{"compound": "fergusonite LuNbO4", "space_group": "No. 15", "method": "DFT-r2SCAN", "cell volume per atom [Å^3/atom]": 11.9}